Simulation summary

DFT (r2SCAN) run on TiAu3Al2 (space group P63/mmc) finished: Bader volume averaged over Ti sites = 11.3 Å^3, Bader volume averaged over Au sites = 24.3 Å^3, Bader volume averaged over Al sites = 8.0 Å^3
DFT (r2SCAN) run on tetragonal GeP₄Si₂ (space group P4̄2m) finished: Bader volume averaged over Ge sites = 16.4 Å^3, Bader volume averaged over Si sites = 9.5 Å^3, Bader volume averaged over P sites = 24.9 Å^3
DFT (r2SCAN) run on trigonal CdH₆Na₂Os (space group P3̄m1) finished: Bader volume averaged over Na sites = 10.1 Å^3, Bader volume averaged over Os sites = 19.4 Å^3, Bader volume averaged over Cd sites = 26.9 Å^3, Bader volume averaged over H sites = 10.2 Å^3
DFT (r2SCAN) run on Na3AlP2 (space group Ibam) finished: Bader volume averaged over Na sites = 10.8 Å^3, Bader volume averaged over Al sites = 6.5 Å^3, Bader volume averaged over P sites = 47.5 Å^3